Simulation summary

r2SCAN+rVV10 run on single Mo adatom at a close-packed step on Mo(110) with 50% Ni in the edge row, at every other site (remark: the adatom is metastable, as it's lower once it enters or rearranges the surface; the slab's magnetism may be an artefact; the added element's arrangement is assumed) finished: energy change for attachment to the step from the lower terrace, relative to the terrace site = -0.640 eV
HSE06 on r2SCAN geometries run on InGaZnO₄ (amorphous), O atom (bonded to 1 In, 1 Ga and 1 Zn; 2.99 Å from the defect) at interstitial H (charge -1; as a hydroxyl; nearest metals Zn at 2.2 Å, Zn at 2.4 Å, In at 2.8 Å, Ga at 2.9 Å and Zn at 3.1 Å) (remark: such values missed their lab check; a learned potential made the glass; metals trap two of the electrons, and in HSE06 such forms are almost never as stable as charge +1; includes a lasting rearrangement of the glass) finished: electric quadrupole coupling constant C_Q of the O-17 nucleus = 4.34 MHz
optB88-vdW//r2SCAN+rVV10 run on clean ruthenium (0001) surface, reaction [C6H17N2Si]* + HfCp2Cl2 → Cl* + [C6H17N2Si]Hf(C5H5)2Cl* (HfCp2Cl2 = dichlorobis(cyclopentadienyl)hafnium) at a full inhibitor layer of bis(dimethylamino)dimethylsilane (bound by SiMe2(NMe2)2 → SiC6H17N2* + ½ H2; 1.9 per nm²), 1.57 nm² of surface per supercell (remark: not checked against measurements; from a constrained structure, not a true saddle; the true top may be higher) finished: ΔE‡ relative to the separated reactants = 1.02 eV, activation energy from the adsorbed state = 1.83 eV
B2GP-PLYP-D3(BJ)//ωB97X-D3(BJ) run on reaction Ru(OH)₂(g) + e⁻ → Ru(OH)⁻(g) + OH(g) (remark: not checked against measurements; a ground state's spin is unsure) finished: thermodynamic threshold energy at 0 K = 3.01 eV